According to r²SCAN+U shifted to the HSE06 gap, V$_{2}$SiO$_{4}$ (space group Pnma, orthorhombic) has a refractive index n$_{a}$ at 589 nm of 1.89, a refractive index at 589 nm for light polarized along b of 1.93 and a real part of the refractive index for E ∥ c at 589 nm of 1.92. At the DFT (r2SCAN) level, ZrAuSb$_{2}$ (space group Amm2, orthorhombic) shows an electronic DOS at the Fermi energy of 0.59 per eV per atom. According to DFT (r2SCAN), MgNi7P2 (space group I4/mmm) has a cell volume per atom of 11.7 Å³ per atom. According to DFT (r2SCAN), Ti$_{2}$W (space group I4/mmm, tetragonal) has a R at λ = 450 nm of 51 %, a R at λ = 550 nm of 50 %, a R at λ = 633 nm of 56 % and a R at λ = 650 nm of 57 %. According to r²SCAN+U+rVV10, NaV5Br12 (space group P1) has an electron band mass of 17.00 mₑ. At the r²SCAN+rVV10 level, C$_{5}$H$_{8}$O$_{3}$S$_{2}$ (space group P2$_{1}$/c, monoclinic) shows an average partial charge on carbon by Bader partitioning of 0.42 e, an average partial charge on hydrogen by Bader partitioning of 0.14 e, an average partial charge on oxygen by Bader partitioning of -1.21 e and an average partial charge on sulfur by Bader partitioning of 0.20 e. At the r²SCAN+rVV10 level, CsCuUS$_{3}$ (space group Cmcm, orthorhombic) shows an average partial charge on cesium by Bader partitioning of 0.82 e, an average partial charge on copper by Bader partitioning of 0.46 e, an average partial charge on uranium by Bader partitioning of 2.07 e and an average partial charge on sulfur by Bader partitioning of -1.11 e. At the DFT (r2SCAN) level, iron thioaluminate (space group I-4, tetragonal) shows a distance between the nearest aluminum and sulfur atoms of 2.26 Å and a distance between the nearest iron and sulfur atoms of 2.35 Å.